Formula, Case, Method, Remark, Most stable charge state over the full E_F range of the a-InGaZn₄O₇ bandgap [e]
"near-interfacial V_O in an amorphous HfO₂/InGaZn₄O₇ bilayer, both layers amorphous", "interface 1, depth 4.3 Å into a-HfO₂, 3 hafnium neighbors", HISS, one site in one model; shallow levels aren't counted; a lower structure may be missing, 2
oxygen vacancy with 2 incorporated fluorine atoms near the interface of amorphous Al₂O₃ on amorphous InGaZn₄O₇, 0.2 Å from interface 2 on the amorphous InGaZn₄O₇ side, hybrid DFT (HSE06), one site in one model; shallow levels aren't counted, 0.00